## Ti₄TeS₃ (P6̄m2, no. 187), shear strain of +4.5% between the [11̄00] and [112̄0] directions
PW91 results
density of states N(E) averaged over approximately E_F ± 0.2 eV: 0.650 states/eV per atom

## Re₂AuGa (P4/mmm, no. 123)
vdW-DF-cx results
density of states N(E) averaged over approximately E_F ± 0.2 eV: 0.755 states/eV per atom
average Fermi velocity: 4.680 10⁵ m/s

## In3GaSbBi3 (Pmm2)
vdW-DF-C09 results
remark: doubtful
density of states N(E) averaged over approximately E_F ± 0.2 eV: 0.312 states/eV per atom

## Ba₂Sn₂N₃F₃ (Cm, no. 8)
DFT (r2SCAN) results
remark: doubtful
density of states N(E) averaged over approximately E_F ± 0.2 eV: 0.219 states/eV per atom

## Hf₂Ti₃B₂C₃ (Cm, no. 8), ε_biax = +1% in the (010) plane, all other strains zero
DFT-LDA results
density of states N(E) averaged over approximately E_F ± 0.2 eV: 0.314 states/eV per atom

## MoReS4 (P-6m2)
DFT-LDA results
density of states N(E) averaged over approximately E_F ± 0.2 eV: 0.563 states/eV per atom

## Ag (silver) (Fm3̄m, no. 225)
DFT (r2SCAN) results
density of states N(E) averaged over approximately E_F ± 0.2 eV: 0.257 states/eV per atom
average Fermi velocity: 14.73 10⁵ m/s
VRH shear modulus G: 29.51 GPa
modulus of elasticity (Hill average): 80.83 GPa
elastic modulus C11: 124.0 GPa
elastic modulus C12: 92.75 GPa
measured: shear modulus = 30.3 GPa (293 K, isotropic aggregate), Young's modulus = 82.7 GPa (fcc), C11 = 122.2 GPa (fcc, single crystal, 298 K), C12 = 89.7 GPa (single crystal, 293 K, isothermal)

## Ni₃Au₃Sn₂ (Pm, no. 6), -0.5% equibiaxial strain in (001)
DFT (PBEsol) results
remark: doubtful: the average over energy may be far from the value at the Fermi level itself, and can even change the other way
density of states N(E) averaged over approximately E_F ± 0.2 eV: 0.512 states/eV per atom

## TaW₂MoN₄ (Amm2, no. 38)
DFT (r2SCAN) results
density of states N(E) averaged over approximately E_F ± 0.2 eV: 0.422 states/eV per atom

## AgAl₄ (P6̄m2, no. 187), -1% equibiaxial strain in (112̄0)
revPBE results
density of states N(E) averaged over approximately E_F ± 0.2 eV: 0.367 states/eV per atom

## Ni₃CuAl₄ (R3̄m, no. 166), +2% equibiaxial strain in (0001)
DFT (PBE) results
density of states N(E) averaged over approximately E_F ± 0.2 eV: 0.345 states/eV per atom

## Hf₃Zr₂C₂N₃ (Cm, no. 8), +3% equibiaxial strain in (100)
DFT-LDA results
density of states N(E) averaged over approximately E_F ± 0.2 eV: 0.265 states/eV per atom

## RuIrSi4 (R-3m), on the lattice of RuCoSi4
DFT (PBEsol) results
density of states N(E) averaged over approximately E_F ± 0.2 eV: 0.396 states/eV per atom

## WAlB3 (Cm), on the lattice of CrAlB3
DFT (PBEsol) results
density of states N(E) averaged over approximately E_F ± 0.2 eV: 0.095 states/eV per atom

## MgCdO2 (P4/mmm)
LDA+U results
remark: doubtful
density of states N(E) averaged over approximately E_F ± 0.2 eV: 0.043 states/eV per atom

## SrCdP (P-6m2), on the lattice of SrInP
DFT (PBE) results
density of states N(E) averaged over approximately E_F ± 0.2 eV: 0.723 states/eV per atom
average Fermi velocity: 4.237 10⁵ m/s